Calculated properties

bare TiN(100) surface, tris(methylcyclopentadienyl)yttrium adsorbed, 1.16 nm² supercell by r²SCAN+rVV10 => change in the cell's dipole moment on adsorption (positive if its positive end points outward) 0.23 e Å, change in work function on adsorption -0.38 eV, zero-point correction to the adsorption energy 0.00 eV, harmonic entropy of adsorption (250 °C, 1 bar) -193 J/(mol K)